Computed values

Calculations on Co1 Ni4 Ru1 Ta2 in Cmmm with SevenNet-l3i5 (machine-learned potential) yield a bulk modulus of 222 GPa.

With SOGGA, we obtain for a neutral Cu vacancy (next to 4 Cu, 3 Ga, 3 Sc and 1 Zr) in ScZrCu4Ga2 in P-6m2 (32-atom cell, from the pure elements) (remark: doubtful: it includes the strain energy of another functional's geometry) a defect formation energy of 1.15 eV.

Calculations on carbon on the selenium site in wurtzite MgSe in P63mc (1 in 24) with HSE06 yield a theoretical gap between filled and empty levels of 1.653 eV and a net spin moment of the cell of 2 μB.

Calculations on a 2D form of Hf1 S2 Se4 Sn2 in C2/m (2 layers) with HISS+SOC yield a theoretical band gap of 1.26 eV.

With r2SCAN+rVV10, we obtain for mercury on the indium site (site 2 of 2) in I5 In4 Tl1 in C2/m (1 in 12) a substitution energy of 1.00 eV.

Calculations on lead on the germanium site in Al1 Ge1 V6 in Pm-3 (1 in 4) with PBEsol+DMFT yield a largest lasting moment of a d shell in the paramagnet of 0.442 μB and a largest instantaneous moment of a d shell of 1.947 μB.

With PBEsol, we obtain for W substituting for Ti (site 2 of 2) in ZrTi4N2 in R-3m (1 in 16) a substitution energy of 1.62 eV.

Calculations on B substituting for C in MgCN2 in P63/mmc (12.5% B) with HSE06 yield a theoretical widest gap near the Fermi level of 4.361 eV, a theoretical gap between filled and empty levels of 0.000 eV, a net spin moment of the cell of 1 μB and a largest spin moment on one atom of 0.199 μB.

With r2SCAN+SOC, we obtain for a 2D form of Ge2 Mg1 O6 Sn1 in R3 (1 layer) (remark: doubtful) an electron affinity of 2.10 eV.

With r2SCAN+D4, we obtain for a 2D form of H4 I1 P1 in P4/nmm (3 layers) a theoretical band gap of 3.59 eV.

With TM, we obtain for the (11-20) surface plane of C2 Hf3 Nb1 Si2 in P3m1 (4.8 Å film) a theoretical band gap of 0.00 eV.

With r²SCAN, we obtain for MnHgSe2 in R-3m a lattice constant a of 3.545 Å, a lattice constant c of 26.76 Å, a density of 7.072 g/cm³, a mean distance to the nearest neighbour of 2.749 Å and a shortest distance between two atoms of 2.484 Å.

With PBEsol, we obtain for a neutral palladium-site vacancy (next to 4 Au, 5 Pd and 3 Zr) in Au2 Pd6 Zr1 in C2/m (36-atom cell) a density of states within about 0.4 eV of the Fermi level of 0.579 states/eV per atom.

Calculations on antimony on the silicon site in Ag2 Au1 Se4 Si1 in I-42m (1 in 4) with PET-OMat-S (machine-learned potential) yield a substitution energy of 0.87 eV.

With HSE06, we obtain for tin on the gold site in Au4 Ti1 in C2/m (1 in 24) a substitution energy of 1.24 eV.

Calculations on AuAg2S2 in I4/mmm with HSE06 yield a theoretical band gap of 0.00 eV.